According to r2SCAN meta-GGA, monoclinic Cs₂GeSe₃(110) (C2/m) (remark: perhaps lowered by a distortion) has a surface energy per unit area of 0.16 J/m2. According to r2SCAN meta-GGA, tetragonal Bi₂CuO₄ (P4₂/mbc) has a mass density of 7.71 g/cm^3, an E_compound − E_competing phases of 112 meV per atom and a cohesion energy of 3.88 eV/atom. Experimentally, Bi2CuO4 (P4/ncc) has a density of 8.56 g/cm³. At the G0W0@r²SCAN (with r²SCAN's spin-orbit coupling added) level, Cd2GeSiAsP3 (P1) shows a theoretical spin-orbit-corrected G0W0 minimum direct gap of 1.91 eV and a theoretical difference between the direct and fundamental band gaps (G0W0+SOC) of 0.00 eV. At the HSE06 hybrid DFT level, Li2BaMgTe3 (C2/m) shows a theoretical band-gap energy of 3.00 eV. At the r²SCANh level, triclinic Rb₃₂HfTi₇O₃₂ (P1) shows a mass density of 4.04 g/cm^3 and an E_compound − E_competing phases of 1 meV per atom. According to r²SCAN+rVV10, hexagonal Sc₅ZnSb₃ (P6₃/mcm) has a bulk modulus of 83 GPa. According to r2SCAN meta-GGA, orthorhombic Ti₃GeN(130) (Cmcm) has a surface energy per unit area of 1.71 J/m2. According to r²SCAN+rVV10, cubic Os₂TiSn (Fm-3m) has a cell volume per atom of 15.4 A^3/atom. According to HSE06 hybrid DFT, hexagonal InGaTeSe (P-6m2) has a theoretical direct band gap of 1.05 eV and a theoretical band gap including spin-orbit coupling of 0.94 eV. According to r2SCAN meta-GGA, AlSb (F-43m) has a formation energy from the elements of -0.27 eV/atom. In experiments on AlSb (F-43m), the formation enthalpy is -50.2 kJ/mol, or -0.26 eV/atom. At the r2SCAN meta-GGA level, cubic SiC (Pa-3) shows a formation energy from the elements of 0.21 eV/atom. Measurements on SiC (β, cubic, F-43m) find a formation enthalpy of -65.3 kJ/mol, or -0.338 eV/atom (298 K). At the HSE06 hybrid DFT level, hexagonal LiBaP (P6₃/mmc) shows a theoretical direct band gap of 1.68 eV, a theoretical band gap including spin-orbit coupling of 1.64 eV, a mass density of 3.82 g/cm^3 and an E_compound − E_competing phases of -41 meV per atom. At the HSE06 with spin-orbit coupling level, cubic Si₂₇As₄ (I-43m) shows a theoretical band-gap energy of 1.03 eV. At the r2SCAN meta-GGA level, tetragonal TiGaSb (P4/nmm) (remark: the magnetic order is undecided) shows a magnetic moment per atom of 0.17 Bohr magnetons per atom. At the r2SCAN meta-GGA level, cubic Ni₄Zn₃Ge (Im-3m) shows a bulk modulus of 178 GPa. According to HSE06 hybrid DFT, monoclinic Ca₄Ta₂O₉ (P2₁/c) has a theoretical direct band gap of 5.62 eV. According to r2SCAN meta-GGA, monoclinic Pb₄PtIr₃O₁₄ (C2/m) has a magnetic moment per atom of 0.00 Bohr magnetons per atom. At the GW (G0W0@r²SCAN) level, orthorhombic MgP₂ (Pna2₁) shows a theoretical band-gap energy of 2.30 eV. At the r²SCAN+U level, clinopyroxene NaCrGe₂O₆ shows a rigidity modulus of 56 GPa and a Young's modulus of 141 GPa. According to r2SCAN meta-GGA, W7Ni8Pd9 (Pmmm) has a cell volume per atom of 13.5 A^3/atom. At the r2SCAN meta-GGA level, tetragonal Cs₆Ta₃Ni₃Cu₂Zn₂As₁₀ (P-4m2) shows a formation energy from the elements of -0.47 eV/atom. At the r2SCAN meta-GGA level, the (211) surface of Hf2RePt (Fm-3m) shows an E_vac − E_F of 3.83 eV. At the r2SCAN meta-GGA level, monoclinic HfSnO₄(100) (P2/m) shows a surface energy per unit area of 1.45 J/m2. According to HSE06 hybrid DFT, orthorhombic Sc₃InO₆ (Ibca) has a theoretical direct band gap of 5.01 eV and a mass density of 4.71 g/cm^3. According to a learned potential, on slabs that it relaxed and DFT didn't, tetragonal KNaRh₂Sn₅ (I4/mcm) (face: (0 0 1)) has a Wulff-averaged surface energy from slabs optimized by a machine learning interatomic potential without DFT relaxation of 0.66 J/m2, a percentage area of the dominant form in the equilibrium habit, from slabs optimised with a machine-learned interatomic potential and not DFT of 31 %, a flatness of the Wulff construction from slabs optimized with a machine-learned interatomic potential and not with DFT of 1.14, an elongation of the equilibrium crystal shape from slabs relaxed with a machine-learned potential rather than DFT of 1, an ECS sphericity from MLFF-relaxed slabs without DFT relaxation of 0.96 and a Wulff area fraction of {001} from slabs relaxed with a machine-learned potential and not with DFT of 18 %. According to r²SCANh, triclinic Y₁₆AgGa₁₅O₄₈ (P-1) has a theoretical band-gap energy of 1.90 eV. According to RPBE, tetragonal Mn₂Pd₉Br(001) (P-4m2) (slab: large) has an adsorption energy of atomic hydrogen at the GGA-RPBE level of -0.04 eV. According to r²SCAN+rVV10, TlInS₂-III has a rigidity modulus of 27 GPa and a Young's modulus of 70 GPa. At the DD-r²SCANH with spin-orbit coupling level, tetragonal CsKNa₂Li₁₂Si₄O₁₆ (I4/m) shows a theoretical band-gap energy of 9.06 eV. At the r²SCAN+rVV10 level, orthorhombic Ba₂HfTe₄(201) (Pbam) shows a valence band maximum below the vacuum level of 4.35 eV. At the r2SCAN meta-GGA level, triclinic Rb₂CaZn₂Si₂H₁₀(010) (P-1) shows a valence band maximum below the vacuum level of 4.42 eV. At the HSE06 hybrid DFT level, orthorhombic Be₅TiN₄ (Pmma) shows a theoretical band-gap energy of 1.64 eV.